Calculated properties

Task: estimate the PW6B95-D3(BJ)//ωB97X-D3(BJ) result for gaseous Ru((CH3)3CNH)F4.
Answer: energy of the quartet relative to the doublet 31.3 kJ/mol